ordered Ta0.5Nb0.5S0.5Se1.5 (P3m1, no. 156) was studied in rVV10, where its formation energy equals -0.86 eV per atom.

Within PBEsol, intermetallic PdCd2Ga (Fmmm, no. 69) is found to have a density of states within about 0.4 eV of the Fermi level of 0.324 states/eV per atom and a highest zone-centre vibration of the computed cell of 192.3 cm⁻¹.